{"formula": "Sr2LaYS4", "sg": "P2/m", "xc": "r²SCAN+rVV10", "reflectance (450 nm) [%]": 6, "reflectance (550 nm) [%]": 9, "reflectance (633 nm) [%]": 17, "reflectance (650 nm) [%]": 22}
{"formula": "HfZr2Ga2", "sg": "P4/mbm", "xc": "r²SCAN", "elastic constant (C11) [GPa]": 231, "elastic constant (C12) [GPa]": 60.3, "elastic constant (C13) [GPa]": 93.0, "elastic constant (C33) [GPa]": 151, "elastic constant (C44) [GPa]": 101, "elastic constant (C66) [GPa]": 73.5}
{"formula": "Co4NiPt", "sg": "Pmmm", "xc": "r²SCAN", "volume [Å³ per atom]": 11.6}
{"formula": "Na2Ga2GeSe6", "sg": "Fdd2", "xc": "r²SCAN+rVV10 shifted to the HSE06 gap", "refractive index at long wavelengths": 2.34, "electronic permittivity": 5.46, "refractive index at 589 nm": 2.49, "birefringence at long wavelengths": 0.025, "birefringence at 589 nm": 0.028, "Abbe number": 11}
{"formula": "ZrNiZn2", "sg": "Cmcm", "xc": "r²SCAN", "interband ε2 (0.5 eV)": 69, "interband ε2 (0.75 eV)": 46, "interband ε2 (1 eV)": 31, "interband ε2 (1.25 eV)": 24, "interband ε2 (1.5 eV)": 26, "interband ε2 (2 eV)": 23}
{"formula": "Sb2(SO4)3", "sg": "P2_1/c", "xc": "r²SCAN", "hole mass (along b) [m_e]": 1.4, "hole mass (at 10° from [101]) [m_e]": 15, "hole mass (at 11° from [10−1]) [m_e]": 28}
{"formula": "Ba2ZnSn", "sg": "Fm-3m", "xc": "r²SCAN", "interband ε2 (3 eV)": 4.2, "interband ε2 (5 eV)": 4.4}
{"formula": "Mn3B4", "sg": "Immm", "xc": "r²SCAN", "states at the Fermi level [per eV per atom]": 0.26}
{"formula": "Nb2Fe2BiSb", "sg": "Pm", "xc": "r²SCAN", "hole mass (at 8° from c) [m_e]": 1.1, "hole mass (across that direction) [m_e]": 1.1}
{"formula": "SrNb4O6", "sg": "P4/mmm", "xc": "r²SCAN", "states at the Fermi level per eV per atom of its element (Sr 4d)": 0.028, "states at the Fermi level per eV per atom of its element (Nb 4d)": 0.49, "states at the Fermi level per eV per atom of its element (O 2p)": 0.037}
{"formula": "Ca2Au6In3", "sg": "Cmmm", "xc": "r²SCAN", "energy of formation [eV per atom]": -0.47}
{"formula": "TaRuP", "sg": "P-62m", "xc": "HSE", "sizes of the largest moments within atomic spheres (Ru) [μB]": 0.18, "sizes of the largest moments within atomic spheres (Ta) [μB]": 0.10}
{"formula": "BaSr2Pd2", "sg": "Cmc21", "xc": "r²SCAN+rVV10", "energy of formation [eV per atom]": -0.47}
{"formula": "Ba2PdSi3", "sg": "Fmmm", "xc": "r²SCAN", "states at the Fermi level [per eV per atom]": 0.58}
{"formula": "CaHfZn2", "sg": "P4/mmm", "xc": "r²SCAN", "bulk modulus [GPa]": 70}
{"formula": "Na3Y(PO4)2", "sg": "C2/m", "xc": "r²SCAN", "nearest neighbours (P–O) [Å]": 1.51, "nearest neighbours (Y–O) [Å]": 2.26, "nearest neighbours (Na–O) [Å]": 2.27}
{"formula": "Nd2TeS2", "sg": "P-3m1", "xc": "r²SCAN+rVV10", "electrons per atom (filled shells, Nd 5d)": 1.8, "electrons per atom (filled shells, Te 5s)": 1.7, "band centre from the valence band top (filled shells, Te 5s) [eV]": -10.09, "electrons per atom (filled shells, Te 5p)": 4.7, "band centre from the valence band top (filled shells, Te 5p) [eV]": -1.57, "electrons per atom (filled shells, S 3p)": 4.7}
{"formula": "LaSc2Zn9", "sg": "R-3m", "xc": "r²SCAN", "shear modulus [GPa]": 48.0, "Young's modulus [GPa]": 122, "Poisson ratio": 0.26, "density [g/cm³]": 6.58, "hydrostatic bulk modulus [GPa]": 86.2, "universal anisotropy index": 0.08}
{"formula": "CsCdScF6", "sg": "Imma", "xc": "HSE", "computed band gap [eV]": 6.63}
{"formula": "Na2UNbO6", "sg": "P4mm", "xc": "r²SCAN+U", "field gradient Vzz (Na) [×10²¹ V/m²]": -0.34, "field gradient's asymmetry (Na)": 0.96, "quadrupole coupling size (Na) [MHz]": 0.864, "highest NQR line (Na) [MHz]": 0.494, "field gradient Vzz (Nb) [×10²¹ V/m²]": 8.91, "field gradient's asymmetry (Nb)": 0.00}
{"formula": "LaVSe4", "sg": "P-1", "xc": "r²SCAN+rVV10", "electrons per atom (filled shells, La 5d)": 1.8, "electrons per atom (filled shells, La 4f)": 0.2, "band centre from the valence band top (filled shells, La 4f) [eV]": -1.33, "electrons per atom (filled shells, V 3d)": 3.8, "band centre from the valence band top (filled shells, V 3d) [eV]": -2.21, "electrons per atom (filled shells, Se 4p)": 4.5}
{"formula": "BaCa5As4", "sg": "C2/m", "xc": "HSE", "computed least direct gap [eV]": 1.36, "computed band gap with spin-orbit coupling [eV]": 1.29}
{"formula": "Pd3Si", "sg": "I-4", "xc": "r²SCAN", "states at the Fermi level per eV per atom of its element (Pd 4d)": 0.30, "states at the Fermi level per eV per atom of its element (Si 3p)": 0.40}
{"formula": "NaTiSe2", "sg": "R-3m", "xc": "r²SCAN", "permittivity at 633 nm (ε1)": 7.7, "permittivity at 633 nm (ε2)": 0.76}
{"formula": "Sr7Au3", "sg": "P6_3mc", "xc": "r²SCAN", "states at the Fermi level [per eV per atom]": 0.70}
{"formula": "Eu2InNbO6", "sg": "P2_1/c", "xc": "r²SCAN", "electrons per atom (filled shells, In 5p)": 0.7, "band centre from the valence band top (filled shells, In 5p) [eV]": -6.82, "electrons per atom (filled shells, Nb 4d)": 2.6, "band centre from the valence band top (filled shells, Nb 4d) [eV]": -6.71, "electrons per atom (filled shells, O 2p)": 4.9, "band centre from the valence band top (filled shells, O 2p) [eV]": -5.46}
{"formula": "Zr2TiAuN", "sg": "P4/mmm", "xc": "r²SCAN", "remark": "metallic, and in good metals electrons carry most of the heat", "bulk over shear modulus": 1.92, "longitudinal sound speed [km/s]": 5.74, "transverse sound speed [km/s]": 3.18, "mean sound speed [km/s]": 3.54, "Debye temperature [K]": 415, "minimum lattice thermal conductivity [W/(m K)]": 1.0}
{"formula": "La8RhAl2", "sg": "Immm", "xc": "r²SCAN", "absorption of a small sphere in water (400 to 700 nm) [μm²/μm³]": 15, "absorption of a small sphere in water (700 to 1350 nm) [μm²/μm³]": 3.9}
{"formula": "Fr3Hg2Cl7", "sg": "I4/mmm", "xc": "r²SCAN+rVV10", "energy of formation [eV per atom]": -1.61}
{"formula": "Cs3Te2OF10", "sg": "I4/mmm", "xc": "r²SCAN", "nearest neighbours (Te–O) [Å]": 2.01, "nearest neighbours (Te–F) [Å]": 2.04, "nearest neighbours (Cs–F) [Å]": 3.17}
{"formula": "TiNb6Mo3", "sg": "P21/m", "xc": "r²SCAN", "volume [Å³ per atom]": 17.1}
{"formula": "ZrPdSi3", "sg": "P2/m", "xc": "r²SCAN", "elastic constant (C46) [GPa]": 1.3}